DFT results

Compound	Space group	Case	Method	Energy of formation [eV per atom]	experimental value
orthorhombic Ir₂Mn₆N	Pmma	-	r2SCAN	-0.41	-
SrCa	P-6m2	-	PBE	0.03	-
tetragonal V₂Sr₂O₅	P4/mmm	-	r2SCAN	-2.83	-
MgVO3	P-1	-	r2SCAN	-2.79	-
orthorhombic MnHPO₄·H₂O	Ama2	-	PBEsol	-1.58	-
hexagonal AuRe₃Rb₃As₃	P6₃/m	-	r²SCAN+rVV10	-0.24	-
olivine ferric phosphate	Pnma	-	r²SCAN+U	-2.19	formation enthalpy = -299.6 kcal/mol (heterosite)
orthorhombic Zn₂SrOS₂	Pmn2₁	-	PBE	-1.50	-
orthorhombic NiFe₃P₄	Pmc2₁	-	r2SCAN	-0.43	-
Ba2MgH6	P-3m1	-	HSE06	-0.52	-
monoclinic HfThSe₄	P2/c	-	r²SCAN+rVV10	-1.68	-
monoclinic YLiSi₂O₆	C2/c	-	r2SCAN	-3.14	-
cubic Ti₂Si	Fm3̄m	-	PBE	-0.32	-
hexagonal KAs₄O₆Cl	P6/mmm	-	r²SCAN+rVV10	-1.48	-
orthorhombic vanadium(III) oxybromide	Pmmn	-	r2SCAN	-1.99	-
triclinic CrAgKO₄	P1	no spin	r²SCAN+U	-1.58	-
CaEu3N2H2	Cm	-	r2SCAN	-0.93	-
orthorhombic CoLi₂H₇	Imm2	no spin	r2SCAN	-0.20	-
hexagonal BeIrSr	P6₃/mmc	-	r2SCAN	-0.29	-
α-Cs3Sb2Cl9	P-3m1	-	r2SCAN	-1.65	-
cubic Al₁₆Ni₇Zr₆	Fm3̄m	-	r2SCAN	-0.68	-
triclinic Si₃I₃Br₄	P1̄	-	r²SCAN+D4	-0.58	-
TlPrTe2	R-3m	-	r²SCAN+rVV10	-1.26	-
tetragonal ordered Cd₀.₅Zn₀.₅S	I4̄2d	-	r²SCAN+rVV10	-0.87	-
NaTl3Se4	P4/mcc	-	r2SCAN	-0.52	-
hexagonal PtCs₄CO₃	P6̄m2	-	r²SCAN+rVV10	-1.29	-
tetragonal HgIF	P4/nmm	-	r²SCAN+D3	-0.90	-
monoclinic MnCO₃·H₂O	P2₁/c	-	r²SCAN+U+rVV10	-1.54	-
spinel MnLu₂Se₄	-	-	r²SCAN+rVV10	-1.75	-
orthorhombic Fe₁₁CaO₁₆	C222	-	r²SCAN+U	-1.75	-
AgI	P63/mmc	-	r²SCAN+D4	-0.16	AgI (phase not stated): formation enthalpy = -62.3 kJ/mol (298 K)
monoclinic silver tricyanomethanide	C2/c	-	r²SCAN+rVV10	0.54	-